AgRbAsCl6 (space group C2, no. 5) | SevenNet-l3i5 (machine-learned potential) | V/N 32.0 Å^3/atom